Compound, Space group, Case, Method, Result, experiment
ordered Ba0.25Ca0.75Se, "P4/mmm, no. 123", "(110) face, t_film = 15.3 Å", PBEsol, electron affinity 2.54 eV, -
Mn-Co-Ga compound Mn3Co4Ga, "I4/mmm, no. 139", "(100) face, t_film = 6.0 Å", PBEsol, magnetic moment 1.53 μB/atom, -
Nb4VRu, P4/mmm, -, r²SCAN+SOC, volume 16.5 Å³/atom, -
alpha-TeO2, -, "cadmium on the tellurium site (Cd_Te), 1 of 16 replaced", r²SCAN+rVV10, theoretical widest gap near the Fermi level 2.520 eV; theoretical gap between filled and empty levels 0.000 eV, "undoped TeO2 (α, P41212): optical gap = 3.75 eV"